Simulation summary

non-crystalline HfO2 with 6.7 surface OH groups per square nanometer, reaction MoCl5 → MoCl4* + Cl* at a full inhibitor layer of (dimethylamino)trimethylsilane (bound by SiMe3(NMe2) + H* → SiC3H9* + C2H7N; 2.5 per nm²), less one molecule per cell,, A = 1.19 nm², P = 10 Pa by transition-state theory on optB88-vdW//r2SCAN+rVV10 (remark: not checked against measurements; one patch of a glass that a learned potential made; the product can fall back, so it assumes a further step that takes 1 s; with estimated vibrations) → log10 of the net rate per site in s⁻¹, ignoring competing reactions (250 °C) -8.7, log10 of the net rate per site in s⁻¹, ignoring competing reactions (400 °C) -6.7, log10 of the net rate per site in s⁻¹, ignoring competing reactions (550 °C) -7.6
amorphous Si3N4 with 4.3 NH2 and 4.3 NH per nm², reaction Mo(C6H6)2 → Mo(C6H6)* + C6H6, 1.16 nm² cell, gas at 10 Pa by transition-state theory on rev-vdW-DF2//r2SCAN+rVV10 (remark: this method missed its lab check on sticking probabilities; a lower path may exist; a structure isn't fully relaxed; its edge-sharing tetrahedra may be unusually reactive; one patch of a glass that a learned potential made; the saddle may be that of another motion; the slab has a lower form) → log10 of the net rate per site in s⁻¹, ignoring competing reactions (150 °C) -17.4, log10 of the net rate per site in s⁻¹, ignoring competing reactions (250 °C) -14.1, log10 of the net rate per site in s⁻¹, ignoring competing reactions (350 °C) -11.9, log10 of the net rate per site in s⁻¹, ignoring competing reactions (450 °C) -10.3
bare Ru(0001), reaction HfCp(NMe2)3 → C11H22HfN3* + H* (by C-H scission; HfCp(NMe2)3 = (cyclopentadienyl)tris(dimethylamido)hafnium) at a full inhibitor layer of butylamine (bound by BuNH2 → C4H10N* + ½ H2; 2.5 per nm²), less one molecule per cell,, 1.57 nm² cell, gas at 10 Pa by transition-state theory on r2SCAN+rVV10 (remark: not checked against measurements; an unconfirmed saddle; assumes that the H is carried off; with estimated vibrations) → log10 of the net rate per site in s⁻¹, ignoring competing reactions (150 °C) 4.0, log10 of the net rate per site in s⁻¹, ignoring competing reactions (250 °C) 4.1, log10 of the net rate per site in s⁻¹, ignoring competing reactions (350 °C) 3.9
non-crystalline SiO2 with 4.1 surface OH groups per square nanometer, reaction [C2H3O2]* + Mo(PhEt)2 → [C2H3O2]Mo(PhEt)* + PhEt (Mo(PhEt)2 = bis(ethylbenzene)molybdenum) at a full inhibitor layer of acetic acid (bound by AcOH + OH* → C2H3O2* + H2O; 3.4 per nm²), less one molecule per cell,, A = 1.45 nm², P = 10 Pa by transition-state theory on r2SCAN+rVV10 (remark: not checked against measurements; a structure isn't fully relaxed; from a constrained structure, not a true saddle; one patch of a glass that a learned potential made; the constraint may raise the top; the products lie above the transition state; the separated products may be too high; the slab has a lower form; with estimated vibrations) → log10 of the net rate per site in s⁻¹, ignoring competing reactions (150 °C) -16.9, log10 of the net rate per site in s⁻¹, ignoring competing reactions (250 °C) -13.4, log10 of the net rate per site in s⁻¹, ignoring competing reactions (350 °C) -11.1
bare (111) face of copper, reaction HfCl4 → HfCl3* + Cl* at a full inhibitor layer of pivalic acid (bound by tBuCOOH → C5H9O2* + ½ H2; 3.4 per nm²), A = 1.48 nm², P = 10 Pa by transition-state theory on rev-vdW-DF2//r2SCAN+rVV10 (remark: not checked against measurements; from a constrained structure, not a true saddle; the inhibitors move aside, over an unknown barrier; the top may be a constrained point on the way into the layer; with estimated vibrations) → log10 of the net rate per site in s⁻¹, ignoring competing reactions (150 °C) -14.0, log10 of the net rate per site in s⁻¹, ignoring competing reactions (250 °C) -11.4, log10 of the net rate per site in s⁻¹, ignoring competing reactions (350 °C) -9.6
bare (110) face of tungsten, reaction Mo(CO)6 → Mo(CO)5* + CO* at a full inhibitor layer of butanal (bound by butanal → C4H7O* + ½ H2; 4.0 per nm²), less one molecule per cell,, A = 1.48 nm², P = 10 Pa by transition-state theory on r2SCAN+rVV10 (remark: not checked against measurements; an upper limit; with estimated vibrations) → log10 of the net rate per site in s⁻¹, ignoring competing reactions (150 °C) 4.2, log10 of the net rate per site in s⁻¹, ignoring competing reactions (250 °C) 4.2, log10 of the net rate per site in s⁻¹, ignoring competing reactions (350 °C) 4.1
Si(100)-(2×1), with one H on each dimer atom, reaction Ru(tmm)(CO)3 → Ru(tmm)(CO)2* + CO (Ru(tmm)(CO)3 = tricarbonyl(trimethylenemethane)ruthenium) at a full inhibitor layer of butylphosphonic acid (bound by BuPO3H2 + H* → PC4H10O3* + H2; 5.1 per nm²), 1.18 nm² cell, gas at 10 Pa by transition-state theory on HSE06-D3(BJ)//r2SCAN+rVV10 (remark: not checked against measurements; a surface atom is drawn up, over an unknown barrier; from a constrained structure, not a true saddle; its electronic state is in doubt; other bonds change too; the final products' energy is unknown; with estimated vibrations) → log10 of the net rate per site in s⁻¹, ignoring competing reactions (150 °C) -66.4, log10 of the net rate per site in s⁻¹, ignoring competing reactions (250 °C) -53.6, log10 of the net rate per site in s⁻¹, ignoring competing reactions (350 °C) -44.8
bare Mo(110), reaction [C6H17N2Si]* + Mo(PhEt)2 → [C6H17N2Si]Mo(PhEt)* + PhEt (Mo(PhEt)2 = bis(ethylbenzene)molybdenum) at a full inhibitor layer of bis(dimethylamino)dimethylsilane (bound by SiMe2(NMe2)2 → SiC6H17N2* + ½ H2; 2.0 per nm²), 1.54 nm² cell, gas at 10 Pa by transition-state theory on rev-vdW-DF2//r2SCAN+rVV10 (remark: not checked against measurements; a structure isn't fully relaxed; an unconfirmed saddle; with estimated vibrations) → log10 of the net rate per site in s⁻¹, ignoring competing reactions (150 °C) -27.0, log10 of the net rate per site in s⁻¹, ignoring competing reactions (250 °C) -21.5, log10 of the net rate per site in s⁻¹, ignoring competing reactions (350 °C) -17.9
non-crystalline Ta2O5 with 4.7 surface OH groups per square nanometer, reaction O-H* + Ru(tmm)(CO)3 → O-Ru(CO)3(tmm·H)* (Ru(tmm)(CO)3 = tricarbonyl(trimethylenemethane)ruthenium) at a full inhibitor layer of butanethiol (bound by BuSH + OH* → C4H9S* + H2O; 3.1 per nm²), less one molecule per cell,, A = 1.27 nm², P = 10 Pa by transition-state theory on r2SCAN+rVV10 (remark: not checked against measurements; an unconfirmed saddle; one patch of a glass that a learned potential made; the product can fall back, so it assumes a further step that takes 1 s; the slab has a lower form; with estimated vibrations) → log10 of the net rate per site in s⁻¹, ignoring competing reactions (150 °C) -4.1, log10 of the net rate per site in s⁻¹, ignoring competing reactions (250 °C) -6.1, log10 of the net rate per site in s⁻¹, ignoring competing reactions (350 °C) -7.4
clean CoSi2(111) terminated by a Si-Co-Si trilayer, reaction BuSH → C4H8* + HS* + H* (in which further bonds part too; BuSH = butanethiol), A = 1.10 nm², P = 10 Pa by transition-state theory on optB88-vdW//r2SCAN+rVV10 (remark: r2SCAN+rVV10 missed its lab check on sticking probabilities; a by-product's leaving isn't counted; a structure isn't fully relaxed; other bonds change too; the product can fall back, so it assumes a further step that takes 1 s; with estimated vibrations) → log10 of the net rate per site in s⁻¹, ignoring competing reactions (150 °C) -0.1, log10 of the net rate per site in s⁻¹, ignoring competing reactions (250 °C) -2.7, log10 of the net rate per site in s⁻¹, ignoring competing reactions (350 °C) -4.6, log10 of the net rate per site in s⁻¹, ignoring competing reactions (450 °C) -5.9
bare (0001) face of cobalt, reaction Hf(NMe2)4 → Hf(NMe2)3* + NMe2* (Hf(NMe2)4 = tetrakis(dimethylamido)hafnium) at a full inhibitor layer of butanethiol (bound by BuSH → C4H9S* + ½ H2; 6.1 per nm²), A = 1.47 nm², P = 10 Pa by transition-state theory on optB88-vdW//r2SCAN+rVV10 (remark: not checked against measurements; a structure isn't fully relaxed; a surface atom is drawn up, over an unknown barrier; an inhibitor lifts off the surface, over an unknown barrier; from a constrained structure, not a true saddle; includes a rearrangement of the surface; the final products' energy is unknown; the inhibitors move aside, over an unknown barrier; with estimated vibrations) → log10 of the net rate per site in s⁻¹, ignoring competing reactions (150 °C) -50.3, log10 of the net rate per site in s⁻¹, ignoring competing reactions (250 °C) -41.7, log10 of the net rate per site in s⁻¹, ignoring competing reactions (350 °C) -35.9
hydroxylated monoclinic ZrO2(-111) with 4.5 bridging OH nm⁻², reaction [C6H5N]H* + HfCl4 → [C6H5N]HfCl3* + HCl at a full inhibitor layer of aniline (bound by aniline + OH* → C6H6N* + H2O; 2.3 per nm²), less one molecule per cell,, A = 1.33 nm², P = 10 Pa by transition-state theory on r2SCAN+rVV10 (remark: not checked against measurements; a higher saddle may lie on the way; from a constrained structure, not a true saddle; with estimated vibrations) → log10 of the net rate per site in s⁻¹, ignoring competing reactions (150 °C) -5.3, log10 of the net rate per site in s⁻¹, ignoring competing reactions (250 °C) -1.8, log10 of the net rate per site in s⁻¹, ignoring competing reactions (350 °C) 0.6
amorphous WO3 with 4.1 OH/nm² (model of the native oxide on W), reaction O-H* + SiMe3(NMe2) → O-SiMe3* + HNMe2 (SiMe3(NMe2) = (dimethylamino)trimethylsilane), A = 1.46 nm², P = 10 Pa by transition-state theory on rev-vdW-DF2//r2SCAN+rVV10 (remark: this method missed its lab check on sticking probabilities; a higher saddle may lie on the way; a lower path may exist; no saddle was found; one patch of a glass that a learned potential made; with estimated vibrations) → log10 of the net rate per site in s⁻¹, ignoring competing reactions (150 °C) 4.3, log10 of the net rate per site in s⁻¹, ignoring competing reactions (250 °C) 4.0, log10 of the net rate per site in s⁻¹, ignoring competing reactions (350 °C) 3.4, log10 of the net rate per site in s⁻¹, ignoring competing reactions (450 °C) 2.9
amorphous Al2O3 with 7.2 OH per nm², reaction C6H6O3P* + H* → C6H6 + HO3P* at a full inhibitor layer of phenylphosphonic acid (bound by PhPO3H2 + OH* → PC6H6O3* + H2O; 3.6 per nm²), 1.11 nm² cell by transition-state theory on r2SCAN+rVV10 (remark: this method missed its lab check on layers' densities and losses; a higher saddle may lie on the way; one patch of a glass that a learned potential made; the loss may only thin the layer; the slab has a lower form) → log10 of the net rate per site in s⁻¹, ignoring competing reactions (150 °C) -18.1, log10 of the net rate per site in s⁻¹, ignoring competing reactions (250 °C) -12.2, log10 of the net rate per site in s⁻¹, ignoring competing reactions (350 °C) -8.1, log10 of the net rate per site in s⁻¹, ignoring competing reactions (450 °C) -5.2
clean TiN (100) facet, reaction HfCl4 → HfCl3* + Cl* at a full inhibitor layer of trimethoxy(propyl)silane (bound by Si(nPr)(OMe)3 → SiC5H13O2* + CH3O*; 1.7 per nm²), A = 1.78 nm², P = 10 Pa by transition-state theory on optB88-vdW//r2SCAN+rVV10 (remark: not checked against measurements; from a constrained structure, not a true saddle; its electronic state is in doubt; with estimated vibrations) → log10 of the net rate per site in s⁻¹, ignoring competing reactions (150 °C) 4.2, log10 of the net rate per site in s⁻¹, ignoring competing reactions (250 °C) 4.1, log10 of the net rate per site in s⁻¹, ignoring competing reactions (350 °C) 4.0
non-crystalline TiO2 with 4.1 surface OH groups per square nanometer, reaction O-[C6H11]* + MoO2Cl2 → O-MoOCl2(O[C6H11])* at a full inhibitor layer of 3-hexyne (bound by hexyne + H* → C6H11*; 2.7 per nm²), less one molecule per cell,, A = 1.46 nm², P = 10 Pa by transition-state theory on r2SCAN+rVV10 (remark: not checked against measurements; one patch of a glass that a learned potential made; the product can fall back, so it assumes a further step that takes 1 s; with estimated vibrations) → log10 of the net rate per site in s⁻¹, ignoring competing reactions (250 °C) -6.1, log10 of the net rate per site in s⁻¹, ignoring competing reactions (400 °C) -5.2, log10 of the net rate per site in s⁻¹, ignoring competing reactions (550 °C) -6.5